At the r²SCAN level, Al4GaNPAs3 in Cm shows a mean distance from Ga to its nearest neighbour of 2.191 Å and a mean distance from Al to its nearest neighbour of 2.122 Å.

According to r²SCAN, RbGaBiH in P3m1 (remark: doubtful) has a mean distance from Ga to its nearest neighbour of 1.633 Å.

According to r²SCAN, InGa5NPSb4 in Pmm2 has a mean distance from Ga to its nearest neighbour of 2.203 Å.